Computed values

formula  space group  system  functional  remark  result
Al₃GaB₂P₆  #5  C replacing P (C_P) (next to 2 Al and 2 B), 1-in-18 replacement  HSE06  doubtful: it includes the strain energy of another functional's geometry  substitution energy E_sub 2.87 eV
Hf4ZrTiS2Se10  P1  -  MS-B86bl  doubtful: it includes the strain energy of another functional's geometry  formation energy per atom -1.31 eV/atom
Pb₂UTeO₈  #14  (001) face, 11.9 Å slab  r²SCAN+rVV10  -  surface energy 0.83 J/m²
Cu₄AuLa  #216  Cd replacing Au (Cd_Au), 1-in-4 replacement  vdW-DF-C09  -  density of states within about 0.4 eV of the Fermi energy 0.432 states/eV per atom
Hf₄O  #221  Zr replacing Hf (Zr_Hf) (14-fold site), 1-in-32 replacement  HSE06  -  density of states within about 0.4 eV of the Fermi energy 0.513 states/eV per atom
HgO  #154  Fe replacing Hg (Fe_Hg), 1-in-12 replacement  r²SCAN+rVV10  doubtful: the moment doesn't fit the electron count, so bands are partly filled on this k-mesh  total spin moment per cell 4.829 μ_B; largest atomic spin magnetic moment 3.780 μ_B
Ag₄Ti₃  #139  neutral antisite Ag on the Ti sublattice (Ag_Ti) (next to 6 Ag and 8 Ti), 35-atom supercell  GGA-PBEsol  -  density of states within about 0.4 eV of the Fermi energy 0.760 states/eV per atom; near-EF spin polarization 7.49 %; total spin moment per cell 3.202 μ_B; largest atomic spin magnetic moment 0.541 μ_B
Al₅Pt₄Rh  #83  (101) face, 5.6 Å slab  HSE06  -  density of states within about 0.2 eV of the Fermi energy 0.309 states/eV per atom
TlGeI₃  #62  (010) face, 4.3 Å slab  r²SCAN  -  CBM depth below vacuum 3.28 eV
Ni₄Pt  #87  (110) face, 8.0 Å slab  HISS  doubtful: it includes the strain energy of another functional's geometry  surface energy 1.33 J/m²
AlCoIrMg  #216  -  PET-OMat-S (machine-learned potential)  -  Voigt–Reuss–Hill shear modulus 84.95 GPa; VRH-averaged elastic modulus E 215.4 GPa; elastic stiffness coefficient c11 241.6 GPa; elastic stiffness coefficient c12 111.0 GPa; elastic stiffness coefficient c44 101.3 GPa; νH 0.268
Zn₃Mo  #221  neutral vacant Zn site (Va_Zn), 32-atom supercell  GGA-PBEsol  -  density of states within about 0.4 eV of the Fermi energy 0.292 states/eV per atom
aluminate sodalite Al₆Sr₄O₁₂S  -  -  HSE06  -  calculated largest gap near EF 4.455 eV; calculated energy gap between occupied and unoccupied states 4.455 eV
HfN  #189  -  v2-sregTM  -  density of states within about 0.4 eV of the Fermi energy 0.510 states/eV per atom
Al₂Ga₃InSb₆  #5  neutral antisite Al on the Ga sublattice (Al_Ga) (site 2 of 3), 36-atom supercell, referenced to the pure elements  HSE06  doubtful: it includes the strain energy of another functional's geometry  energy of formation -0.08 eV
Cu8Sb  I4/mmm  neutral Cu vacancy (next to 11 Cu and 1 Sb), 27-atom cell, Cu-rich  HSE06  doubtful: it includes the strain energy of another functional's geometry  energy of formation 0.88 eV